Simulation summary

CGeSi6 [Cmm2, No. 35]
functional: r2SCAN meta-GGA
electronic DOS in a window of about ±0.2 eV centered on the Fermi energy: 0.030 states/eV per atom

Ti3Sn [Pm-3m], +0.8% biaxial strain in the (001) plane
functional: DFT (PBEsol)
remark: doubtful: the average over energy may be far from the value at the Fermi level itself, and can even change the other way
electronic DOS in a window of about ±0.2 eV centered on the Fermi energy: 1.446 states/eV per atom